Crystal  Space group  System  Method  Result
L21 GaZrCo2  -  lead on the gallium site, 1 in 8  r2SCAN meta-GGA  lattice parameter along the a axis 6.070 Å; average distance from the dopant site to its 8 nearest neighbors 2.701 Å; relative change in volume per atom 2.241 %
Cd3Hg3S2Se4  P3m1  Sb substituting for Se (site 2 of 4), 25% Sb  r2SCAN meta-GGA  lattice parameter along the a axis 4.281 Å; unit cell dimension c 21.76 Å; average distance from the dopant site to its 4 nearest neighbors 2.821 Å; relative change in volume per atom 2.293 %
HfSeTe  P2/m  -  PBE+D3(BJ)  lattice parameter along the a axis 6.421 Å; lattice parameter b 3.789 Å; unit cell dimension c 6.555 Å; crystal density 8.023 g/cm3; mean nearest-neighbour distance 2.737 Å; lattice parameter β (conventional cell) 92.01 degrees
In3ScTe4  I-42m, tetragonal  -  DFT-LDA  lattice parameter along the a axis 8.217 Å; unit cell dimension c 6.896 Å; crystal density 6.418 g/cm3; mean nearest-neighbour distance 2.944 Å; shortest interatomic distance d_min 2.774 Å